Simulation summary

Task: estimate the PBEsol result for a neutral Pt antisite on the Cu site in rhombohedral Ca₂Pt₃Cu (R3̄m) (pure-element reservoirs, 24-atom supercell).
Answer: formation energy -0.5 eV

Q: What does PBEsol give for a neutral N interstitial in CaAu2 (Imma) (24-atom cell, Ca-rich)?
A: The formation energy is 1.5 eV.

Task: estimate the HSE06 result for a neutral Mo antisite on the Te site (site 5 of 6) in monoclinic WMo₃Se₂Te₆ (Cm) (pure-element reservoirs, 24-atom supercell) (remark: doubtful: it includes the strain energy of another functional's geometry).
Answer: formation energy 4.6 eV

Q: What does SevenNet-l3i5 (machine-learned potential) give for a neutral O vacancy (next to 1 Ca and 3 In) in CaInO2Cl (C2/m) (30-atom cell, from the pure elements)?
A: The formation energy is 4.0 eV.